an isolated pair of neutral Ni and W atoms, lowest electronic state found, relative to the separate atoms
functional: scalar-relativistic MP2
remark: not checked against measurements
interatomic potential at 0.35 Å: 7394.2 eV
interatomic potential at 0.8 Å: 395.7 eV

post-reaction complex for the gas-phase ligand metathesis MoOF₄ + AlCl₃ → MoOClF₃ + AlCl₂F, calculated as a singlet
functional: ωB97X-V
F–Al bond length (additional bond between the reactants): 1.81 Å
bond order (Mayer) of the additional F···Al bonding interaction between the reactants: 0.59
Hirshfeld charge of the first reactant fragment: 0.02 e

a-InGaZnO<sub>4</sub> obtained at a quenching rate of 270 K ps⁻¹, Ga atom (bonded to 4 O; 3.34 Å from the defect) at interstitial H (charge -1; as H on metal; nearest metals Zn at 1.6 Å, In at 1.8 Å, Zn at 3.0 Å, Ga at 3.2 Å and In at 3.3 Å)
functional: LAK on r2SCAN geometries
remark: such values missed their lab check; a learned potential made the glass; usually not the lowest form at this charge; includes a lasting rearrangement of the glass
quadrupole interaction constant C_Q of the ⁷¹Ga nucleus: 26.4 MHz

TiF₄* + AlCl₂* ⟶ AlCl₂F* + TiF₃* step at the Al-terminated γ-TiAl (110) slab
functional: RPBE//rev-vdW-DF2
remark: this method puts whole depositions too far uphill; may include the slab's own magnetism
ΔE<sub>rxn</sub> (species adsorbed separately): 0.41 eV

Si-O bond rupture in the SiGe-oxide model cluster SiF<sub>3</sub>-OGe(OH)<sub>3</sub> by the F⁻ anion in aqueous media, 3 additional explicit water molecules, 1 M etchant, associative mechanism
functional: PBE0-D3(BJ)/SMD//B3LYP-D4
remark: this method missed its lab check; no saddle was found, so a constrained structure stands in for it; in ωB97M-V/SMD it lies below a neighboring minimum, so is no barrier from that side
relative Gibbs energy of TS1 (Si-F formation, 25 °C, separated reactants taken as zero): 8.9 kJ mol⁻¹

gaseous BClBr, name: bromochloroboron
functional: B2GP-PLYP-D3(BJ)//ωB97X-D3(BJ)
adiabatic ionisation energy: 7.18 eV

α-quartz SiO2(0001) with 9.7 geminal silanols per nm², etch step (*O)2Si(OH)2 + HF(g) + H2O(g) → (*O)SiF(OH)2 + *OH + H2O(g) (HF breaking the Si-O back bond, with H2O as the proton's relay), 1.44 nm² cell
functional: transition-state theory on r2SCAN+rVV10
remark: this method missed its lab check on barriers; the products lie above the transition state
base-10 logarithm of the forward rate constant in s⁻¹ at 25 °C, with the adsorbed state as the initial state: -13.0
base-10 logarithm of the forward rate constant in s⁻¹ at 250 °C, with the adsorbed state as the initial state: -2.6
base-10 logarithm of the forward rate constant in s⁻¹ at 600 °C, with the adsorbed state as the initial state: 2.9

the aqueous cleavage of the Si-Si bond of SiH-Si across the dimer of a nine-atom cage cut from Si(100) and capped with H (a cluster model of silicon) by water, 3 further explicit waters, in pure water, direct path with no adduct
functional: r2SCAN-D4/SMD//B3LYP-D4
remark: this method missed its lab check
reactant-complex free energy at 25 °C, referenced to the free reactants: 21.8 kJ mol⁻¹
G<sub>TS1</sub> − ΣG(isolated reactants) at 25 °C (forming Si–O and breaking Si–Si with H transfer): 91.8 kJ mol⁻¹
ΔG of the intermediate vs. separated reactants (bond broken, new group bound to the center, 25 °C): 82.0 kJ mol⁻¹
Gibbs free energy of TS2 (2 H transfers) relative to the separated reactants at 25 °C: 72.6 kJ mol⁻¹
ΔG of the product complex vs. separated reactants (25 °C): -30.3 kJ mol⁻¹

the gas-phase silylation SnCl4 + SiHCl3 → Sn(SiCl3)Cl3 + HCl
functional: PW6B95-D3(BJ)//ωB97X-D3(BJ)
remark: not checked against measurements
enthalpy barrier at 298 K with respect to the free reactants on the singlet potential energy surface: 207.6 kJ mol⁻¹

a-In–Ga–Zn–O with cation ratio In:Ga:Zn = 2:1:2, O atom (neighbours Zn at 1.93 Å (which has 4 O), Zn at 1.98 Å (4 O), Zn at 2.00 Å (4 O), In at 2.11 Å (5 O); 2.29 Å from the defect) at an O vacancy (charge +2; the missing O was bonded to 1 Ga and 3 Zn; nearest metals Ga at 1.8 Å, Zn at 2.0 Å, Zn at 2.2 Å, Zn at 2.7 Å and In at 3.6 Å), broadening of 1 eV, energy axis shifted so the ZnO peak matches experiment
functional: LAK with a full core hole on r2SCAN geometries
remark: not checked against measurements; a learned potential made the glass
X-ray absorption cross-section σ at O K-edge peak 1 of 2: 0.68 Mb
oxygen K-edge photoabsorption cross section at peak 2 of 2: 1.39 Mb

a single Au adatom on bare β-Si3N4(0001)
functional: PBEsol
remark: the same calculation in r2SCAN+rVV10 missed its lab check on metal adatoms; the surface is metastable, as it has a lower form
atomic adsorption energy with respect to the isolated atom (negative means binding): -2.853 eV

B3-type Al<sub>0.75</sub>Sc<sub>0.25</sub>N with Y at 16.7% cation-site occupancy, σ = 0, single SQS configuration, Al<sub>28</sub>Sc<sub>12</sub>Y<sub>8</sub>N<sub>48</sub>
functional: r2SCAN+rVV10
volume per cation: 24.84 Å^3

otherwise clean silicon(111)-2×2 with adatoms, reaction Cl* + H* → HCl(g) (recombinative desorption) at an adatom and the nearest rest atom (Ge-Cl and Ge-H), surface supercell of 1.54 nm²
functional: rev-vdW-DF2//r2SCAN+rVV10
remark: r2SCAN+rVV10 missed its lab check on barriers
E<sub>act</sub>: 1.69 eV
E<sub>a</sub>,rev (from adsorbed products): 0.05 eV

Si-I, substitutional Cu dopant, μ<sub>tot</sub>(q = 0) = 1 μB, μ<sub>tot</sub>(q = -1) = 0 μB
functional: r2SCAN
remark: the spin is unsure; such values missed their lab check
photoluminescence linewidth at 0 K for recombination of a valence-band hole with the defect in charge state -1: 0.04 eV

free-standing 2H-MoTe<sub>2</sub> monolayer containing N_Te next to V_Te in the opposite Te sublayer
functional: HSE06
remark: such sites, shapes and spins missed their lab check
spin magnetic moment per supercell, charge state +1: 0.0 μB
N–Mo bond length to the nearest neighbor (q = +1): 1.92 Å
Bader charge of the N atom in charge state +1: -1.38 e
spin magnetic moment per supercell, charge state 0: 1 μB
N–Mo bond length to the nearest neighbor (q = 0): 1.93 Å
Bader charge of the N atom in charge state 0: -1.36 e

gaseous HfCl(OH), name: chloro(hydroxo)hafnium
functional: ωB97M-V//ωB97X-D3(BJ)
remark: not checked against measurements
vertical photodetachment energy of the anion: 0.82 eV

cubic W in Im-3m, Y on W's site at the top of the slip by 1/2[1-11] on (110)
functional: PBEsol on r2SCAN geometries
remark: not checked against measurements
E<sub>seg</sub> at the site nearest the fault plane, negative for binding: -0.708 eV

isolated neutral N–Ti atom pair, lowest electronic state found, unrestricted calculation
functional: scalar-relativistic r2SCAN
⟨S²⟩ at 0.35 Å: 0.75
⟨S²⟩ at 0.4 Å: 0.75
⟨S²⟩ at 0.45 Å: 3.75
⟨S²⟩ at 0.5 Å: 3.75
⟨S²⟩ at 0.6 Å: 3.75
⟨S²⟩ at 0.7 Å: 3.75

3R-MoS2 in R3m, Zn on Mo's site, in the growth that favours it most, with chemical potentials relative to the elements of -1.95 eV for Zn and -2.97 eV for Mo
functional: r2SCAN+rVV10 with HSE06 band edges
remark: not checked against measurements
formation energy E<sub>f</sub> of the defect with charge +2 for a Fermi level at the top of the valence band: 4.88 eV
formation energy E<sub>f</sub> of the defect with charge 0 for a Fermi level at the top of the valence band: 4.31 eV
formation energy E<sub>f</sub> of the defect with charge -1 for a Fermi level at the top of the valence band: 4.64 eV
formation energy E<sub>f</sub> of the defect with charge -2 for a Fermi level at the top of the valence band: 5.62 eV
defect formation enthalpy with the Fermi energy at midgap: 3.93 eV

hexagonal Al5 W1 in P6<sub>3</sub>22, Al vacancy defect, site symmetry 3.2, mult. 2, lowest found of this type
functional: r2SCAN
Ω<sub>rel</sub> (supercell size: 216 sites): -3.1 Å^3

HF<sub>2</sub>⁻ attack on Si(OH)<sub>2</sub>F-H in water leading to Si–H cleavage, 3 additional explicit water molecules, 1 M etchant, associative mechanism
functional: ωB97M-V/SMD//B3LYP-D4
remark: this method missed its lab check; the change with temperature is unreliable
Gibbs free energy barrier at 80 °C (largest rise from the reactants or any preceding minimum): 64.6 kJ mol⁻¹
log10 of the reaction rate per bond in 1/s from the Eyring equation at 80 °C with 1 M etchant: 3.3

h-BN, H–H defect pair (H<sub>i</sub>–H<sub>i</sub>), at the measured lattice, charge +1, spin 1/2, about Cs symmetry, nucleus: B with 3 N at 1.44 to 1.45 Å, 3.03 Å from the atom with the most spin, mean of 2 alike
functional: PBEsol on HSE06 geometries
remark: this charge is never the stable one
¹¹B Fermi contact term A<sub>iso</sub>: -4.26 MHz
¹¹B anisotropic hyperfine constant b (A∥ = a + 2b): 0.82 MHz
¹¹B quadrupolar coupling constant C<sub>Q</sub>: 3.39 MHz
∫(ρ↑ − ρ↓) dV over the atom's Voronoi cell: 0.006 electrons

the fourth transition state in the aqueous cleavage of the Si-O bond of SiF3-OSiH3 (a cluster model of SiO2) by water (helped by NH4⁺), 3 further explicit waters, etchant at 1 mol/L, associative path; at this point: Si-O breaks
functional: ωB97M-V/SMD//B3LYP-D4
bond order (Wiberg) of the Si–O linkage to the departing fragment: 0.14
IAO atomic charge at the Si centre: 2.08 e
IAO charge q(O) of the leaving atom: -0.89 e

isolated neutral S–Pt atom pair, lowest potential curve found, separated-atom asymptote set to zero
functional: scalar-relativistic ωB97M-V
remark: not checked against measurements; lacks spin-orbit coupling, which matters here
interatomic potential at 1.6 Å: 1.948 eV
interatomic potential at 1.8 Å: -2.774 eV
interatomic potential at 2 Å: -3.950 eV